thermal ALD of ZrAl3 on Al-terminated D023-ZrAl3(110) from Zr(N(CH3)2)4, then Al(CH3)2Cl, then H2, doses: 10 Pa for 2 s then 100 Pa for 10 s then 100 Pa for 10 s, with 5 s purges by a mean-field microkinetic model on RPBE//rev-vdW-DF2 (worse than guessing on published processes) (remark: this model missed its lab check; growth from the precursor alone may be false; the model has no sink for the precursor's carbon, so any that stays limits growth; saturation is unsure, as dense layers rebuild the surface; no growth of ZrAl3, with solid ZrC favoured; that may be false, as this functional puts deposition too far uphill; not yet steady) → net number of Al atoms deposited per unit area per cycle at 200 °C -0.013 atoms/nm², net number of Zr atoms deposited per unit area per cycle at 200 °C -0.0050 atoms/nm²
gas-phase dissociative electron attachment e⁻ + YCp2Br → YCpBr⁻ + Cp by B2GP-PLYP-D3(BJ)//ωB97X-D3(BJ) (remark: not checked against measurements) → thermodynamic threshold (T = 0 K) 3.84 eV